Computed values

formula & space group & system & functional & result \\
\hline
CuNi$_{2}$ & Immm & - & r²SCAN & ρ 9.27 g/cm3; decomposition energy (negative if stable) 60 meV atom⁻¹; cohesion energy 4.34 eV atom⁻¹; electronic density of states at the Fermi level N(E$_{F}$) 1.15 per eV per atom \\
Th3P2N2 & R-3m & - & r²SCAN & ρ 8.61 g/cm3; decomposition energy (negative if stable) -83 meV atom⁻¹; cohesion energy 6.74 eV atom⁻¹ \\
HfIn$_{2}$O$_{5}$ & P$\bar{3}$m1 & - & r²SCAN & ρ 7.56 g/cm3; decomposition energy (negative if stable) 245 meV atom⁻¹; cohesion energy 5.51 eV atom⁻¹ \\
CaIr$_{5}$Si$_{3}$ & P6$_{3}$/m & - & r²SCAN & ρ 13.26 g/cm3; decomposition energy (negative if stable) 14 meV atom⁻¹; cohesion energy 6.56 eV atom⁻¹; electronic density of states at the Fermi level N(E$_{F}$) 0.42 per eV per atom \\
Bi$_{4}$Cu$_{2}$Sn$_{2}$Sr & P2/m & - & r²SCAN & ρ 8.46 g/cm3; decomposition energy (negative if stable) 45 meV atom⁻¹; cohesion energy 2.99 eV atom⁻¹; electronic density of states at the Fermi level N(E$_{F}$) 0.26 per eV per atom \\
D019 Fe$_{3}$Sn & P6$_{3}$/mmc & - & r²SCAN & ρ 8.39 g/cm3; decomposition energy (negative if stable) 68 meV atom⁻¹; cohesion energy 4.23 eV atom⁻¹; electronic density of states at the Fermi level N(E$_{F}$) 0.55 per eV per atom \\
CaHg$_{2}$O$_{3}$ & C2 & - & r²SCAN & ρ 7.96 g/cm3; decomposition energy (negative if stable) 3 meV atom⁻¹; cohesion energy 3.33 eV atom⁻¹ \\
Ba$_{4}$CoFeN$_{4}$ & P4/mmm & - & r²SCAN & ρ 5.47 g/cm3; decomposition energy (negative if stable) 139 meV atom⁻¹; cohesion energy 4.22 eV atom⁻¹; electronic density of states at the Fermi level N(E$_{F}$) 0.27 per eV per atom \\
F$_{8}$NbNi & P1 & - & r2SCAN+U+rVV10 & ρ 3.94 g/cm3; decomposition energy (negative if stable) 14 meV atom⁻¹ \\
Nb2Si & Pnma & - & r²SCAN & ρ 7.18 g/cm3; cohesion energy 6.49 eV atom⁻¹; electronic density of states at the Fermi level N(E$_{F}$) 0.349 per eV per atom \\
Cr4CH2 & Pbam & no spin & r²SCAN & ρ 6.69 g/cm3; cohesion energy 3.65 eV atom⁻¹; electronic density of states at the Fermi level N(E$_{F}$) 0.551 per eV per atom \\
Ni$_{3}$O$_{5}$Sn & P2$_{1}$/m & - & r2SCAN+U+rVV10 & ρ 6.77 g/cm3; decomposition energy (negative if stable) 43 meV atom⁻¹ \\
La$_{5}$Pb$_{3}$Ru & P6$_{3}$/mcm & - & r²SCAN & ρ 8.08 g/cm3; cohesion energy 4.50 eV atom⁻¹; electronic density of states at the Fermi level N(E$_{F}$) 0.712 per eV per atom \\
AsBaNSn$_{2}$ & P$\bar{3}$m1 & - & r²SCAN & ρ 4.51 g/cm3; decomposition energy (negative if stable) 108 meV atom⁻¹; cohesion energy 3.70 eV atom⁻¹; electronic density of states at the Fermi level N(E$_{F}$) 0.04 per eV per atom \\
CdFe2Te4 & Pmn21 & - & r²SCAN & ρ 5.54 g/cm3; decomposition energy (negative if stable) 93 meV atom⁻¹; cohesion energy 2.93 eV atom⁻¹ \\
NbNi$_{2}$O$_{5}$ & Pbcn & - & r2SCAN+U & ρ 5.68 g/cm3; decomposition energy (negative if stable) 21 meV atom⁻¹ \\